underdense amorphous InGaZnO₄ of density 5.53 g/cm³, O atom (bonded to 1 Ga and 3 Zn; 3.05 Å from the defect) at an O vacancy holding two H (charge 0; as two H on metals; the missing O was bonded to 1 In and 2 Ga; nearest metals Ga at 1.6 Å, In at 2.2 Å, Ga at 2.5 Å, Zn at 2.9 Å and Ga at 3.6 Å) by HSE06 on r²SCAN geometries (remark: such values missed their lab check; a learned potential made the glass) => ¹⁷O quadrupole coupling constant (C_Q) -1.57 MHz
amorphous Si₃N₄ with 4.3 NH₂ and 4.3 NH per 100 Å² of surface, reaction RuO4 → RuO4* (in which the surface's Si-N bond parts), 1.16 nm² cell by HSE06-D3(BJ)//r²SCAN+rVV10 (remark: r2SCAN+rVV10 missed its lab check on barriers; an unconfirmed saddle; its edge-sharing tetrahedra may be unusually reactive; one patch of a glass that a learned potential made; the slab has a lower form) => ΔE‡ relative to the separated reactants 0.55 eV
indium gallium oxide (amorphous, 1 In per 2 Ga), O atom (bonded to 2 In and 1 Ga; 3.52 Å from the defect) at an O vacancy (charge 0; the missing O was bonded to 2 In and 1 Ga; nearest metals Ga at 1.6 Å, In at 1.9 Å, In at 2.4 Å, Ga at 3.0 Å and Ga at 3.4 Å) by HSE06 on r²SCAN geometries (remark: such values missed their lab check; a learned potential made the glass) => ¹⁷O quadrupole coupling constant (C_Q) 5.16 MHz
Ru in #194, step along the [12̄10] direction, of the type produced by an offcut toward (101̄0), on the (101̄1)-oriented surface, unreconstructed, terrace ending in a close pair of planes, one layer high, from the vicinal (30-32) surface with terraces 13.4 Å wide, second lowest-energy edge termination in PBEsol, whose least coordinated atom is Ru with 6 neighbours by DFT-PBEsol (remark: the same calculation in r2SCAN+rVV10 missed its lab check; depends on the convention for the terraces' area, here their perpendicular projection) => formation energy per step-edge period 815 meV, ledge energy per unit length 303.5 meV/Å
macedonite (TiPbO₃), Crᵢ by DFT-HSE06 (remark: a lower state may be missing; a less sure level; less sure for a partly filled d or f shell; a charge may not be stable; the host's gap is unsure; this method missed its lab check) => double donor level (+2/+1) above Ev 2.81 eV, double donor level (+2/+1) below Ec 0.34 eV, donor level (+1/0) above Ev 2.92 eV, donor level (+1/0) below Ec 0.23 eV
the gas-phase dissociative ionization e⁻ + MoO(Me-amd) → Mo(Me-amd)⁺ + O + 2 e⁻, Me-amd: N,N'-dimethylacetamidinato by r²SCAN-D4//ωB97X-D3(BJ) (remark: not checked against measurements) => 0 K thermochemical limit for the reaction 12.51 eV
Lu-Pd-Sn compound LuPd₂Sn in #225 by RPBE + Boltzmann transport with electron-phonon scattering (remark: the same calculation in r2SCAN missed its lab check on Hall coefficients for a constant mean free path) => ordinary Hall coefficient R0 in the weak-field limit at 295 K (negative for electron-like carriers) 4.39 ×10⁻¹⁰ m³/C, phonon-limited μH(295 K) 11 cm² V⁻¹ s⁻¹
amorphous SiO₂ with 4.1×10¹⁴ OH/cm², reaction BuSH → SBu* + H* (by S-H scission, opening one of the surface's Si-O bonds; BuSH = butanethiol), 1.45 nm² cell, gas at 10 Pa by transition-state theory on HSE06-D3(BJ)//r²SCAN+rVV10 (remark: r2SCAN+rVV10 missed its lab check on sticking probabilities; a lower path may exist; one patch of a glass that a learned potential made; the product can fall back, so it assumes a further step that takes 1 s; the slab has a lower form; with estimated vibrations) => log10(net TOF / s⁻¹) at 150 °C, without competing reactions -10.8, log10(net TOF / s⁻¹) at 250 °C, without competing reactions -11.5, log10(net TOF / s⁻¹) at 350 °C, without competing reactions -12.0, log10(net TOF / s⁻¹) at 450 °C, without competing reactions -12.3